Calculated properties

r²SCAN+rVV10 predicts that LiZnSiPN4 (I-4) has a frequency of ¹⁴N's highest NQR line of 2.036 MHz.